First-principles data

compound  case  functional  remark  pseudocubic lattice parameter, shortest axis [Å]  bpc (apc ≤ bpc ≤ cpc) [Å]  longest edge of the pseudocubic cell [Å]
monoclinic HfO₂, space group P21/c, anion-doped with carbon (1.56% of anion sites) and containing 1.56% compensating oxygen vacancies  no external stress, supercell composition Hf₃₂CO₆₂  r²SCAN  not checked against measurements  5.123  5.181  5.308
Sr-doped t-HfO₂ (P42/nmc) with 3.12% cation substitution, 1.56% charge-compensating and 1.56% uncompensated O vacancies per O site  zero stress, one Hf₃₁SrO₆₂ special quasirandom structure (SQS)  PBEsol  not checked against measurements; the tetragonal cell is distorted, and is tetragonal only on average  5.079  5.079  5.139
monoclinic HfO₂, space group P21/c, with Sc on 12.5% and W on 6.25% of cation sites  zero stress, one Hf₂₆Sc₄W₂O₆₄ special quasirandom structure (SQS)  PBEsol  not checked against measurements  5.079  5.161  5.250
P21/c Hf₀.₅Zr₀.₅O₂ co-doped with 12.5% Y on the cation sublattice and 6.25% F on the anion sublattice  zero stress, one Hf₁₄Zr₁₄Y₄O₆₀F₄ special quasirandom structure (SQS)  HSE06  not checked against measurements  5.196  5.209  5.353
polar Pca2₁ ZrO₂ containing Nd on 6.25% of cation sites together with compensating O-site vacancies on 1.56% of O sites  Zr₃₀Nd₂O₆₃ SQS supercell, one configuration, matched to the polar phase's (001) plane at 0% biaxial strain, own lowest-energy orientation  r2SCAN+rVV10  not checked against measurements  5.083  5.122  5.295
antipolar orthorhombic (Pbca) HfO₂ doped with 12.5 cat.% Ti  Hf₂₈Ti₄O₆₄ SQS supercell, one configuration, matched to the polar phase's (001) plane at 0% biaxial strain, own lowest-energy orientation  LDA  not checked against measurements  4.937  4.957  5.156
monoclinic (P21/c) ZrO2 with Ca on 6.25% of the cation sites and compensating vacancies on 3.12% of the O sites  clamped to the polar phase's (001) plane at +2% biaxial strain, in its own lowest orientation, one quasi-random Zr30Ca2O62 cell  r2SCAN+rVV10  not checked against measurements  5.172  5.193  5.325
Y-doped orthorhombic Pbcn HfO₂ with 6.25% of cation sites doped and charge-compensating O vacancies on 1.56% of O sites  Hf₃₀Y₂O₆₃ SQS supercell, one configuration, matched to the polar phase's (001) plane at -2% biaxial strain, own lowest-energy orientation  r²SCAN  not checked against measurements  4.945  5.156  5.736
polar Pca2₁ HfO₂ containing Ba on 6.25% of cation sites together with compensating O-site vacancies on 3.12% of O sites  Hf₃₀Ba₂O₆₂ SQS supercell, one configuration, matched to the polar phase's (111) plane at -2% biaxial strain, own lowest-energy orientation  PBEsol  not checked against measurements  4.978  5.068  5.235
Sc-doped antipolar orthorhombic Pbca HfO₂ with 6.25% Sc on the cation sites and 1.56% charge-compensating O vacancies on the O sites  Hf₃₀Sc₂O₆₃ SQS supercell, one configuration, matched to the polar phase's (001) plane at +3% biaxial strain, own lowest-energy orientation  r2SCAN+rVV10  not checked against measurements  4.880  5.169  5.381
antipolar orthorhombic (Pbca) Hf0.25Zr0.75O2 with Y on 6.25% of the cation sites and compensating vacancies on 1.56% of the O sites  stress-free, one quasi-random Zr23Hf7Y2O63 cell  r2SCAN+rVV10  -  5.039  5.103  5.263
tetragonal (P42/nmc) Hf0.5Zr0.5O2 with Al on 6.25% of the cation sites and P on 6.25% of the cation sites  stress-free, one quasi-random Hf14Zr14Al2P2O64 cell  r²SCAN  not checked against measurements; the tetragonal cell is distorted, and is tetragonal only on average  5.043  5.073  5.216
polar orthorhombic ZrO₂ (space group Pca2₁)  on a (011) polar-phase template at -2% epitaxial strain, each phase in its own minimum-energy orientation  r²SCAN  not checked against measurements  5.077  5.087  5.180
antipolar orthorhombic (Pbca) HfO₂ doped with 12.5 cat.% Ce  Hf₂₈Ce₄O₆₄ SQS supercell, one configuration, matched to the polar phase's (001) plane at 0% biaxial strain, own lowest-energy orientation  r2SCAN+rVV10  not checked against measurements  5.073  5.091  5.272
polar Pca2₁ Hf₀.₅Zr₀.₅O₂ containing Sr on 3.12% of cation sites together with compensating O-site vacancies on 1.56% of O sites  Zr₁₆Hf₁₅SrO₆₃ SQS supercell, one configuration, matched to the polar phase's (111) plane at +3% biaxial strain, own lowest-energy orientation  LDA  not checked against measurements  5.070  5.084  5.260
antipolar orthorhombic (Pbca) ZrO2 with Lu on 6.25% of the cation sites and compensating vacancies on 1.56% of the O sites  clamped to the polar phase's (001) plane at +2% biaxial strain, in its own lowest orientation, one quasi-random Zr30Lu2O63 cell  LDA  not checked against measurements  4.918  5.127  5.320